DFT results

MgGeP2 (space group I-42d), (110) surface / band alignment in G0W0 (on r2SCAN's bands) (remark: about 0.3 eV more on a face of like energy) / electron injection barrier from InP at the most stable face (G0W0): 0.68 eV